Task: estimate the transition-state theory on PBE0-D3(BJ) result for the gas-phase reaction Zn(vinyl)2 → ZnH(vinyl) + C2H2 (remark: not checked against measurements).
Answer: log10 of the high-pressure rate constant in s⁻¹ (200 °C) -13.3, log10 of the high-pressure rate constant in s⁻¹ (300 °C) -8.6 and log10 of the high-pressure rate constant in s⁻¹ (400 °C) -5.3

Task: estimate the r2SCAN on r2SCAN+rVV10 geometries result for a free-standing (-111) film of 6 cation layers cut from monoclinic (P21/c) Hf0.5Zr0.5O2 (Hf and Zr in alternate planes, bare) (remark: not checked against measurements).
Answer: surface energy (mean of both faces) 1.2 J/m², energy relative to the bulk monoclinic (P21/c) phase 273.5 meV per cation and magnitude of the difference between its faces' vacuum levels 0.01 eV